Computed values

HSE run on Ba4ZrN4 in P-1 finished: net magnetization = 0.00 μB/atom
r2SCAN+rVV10 run on Sc2Pd in Fd-3m finished: net magnetization = 0.00 μB/atom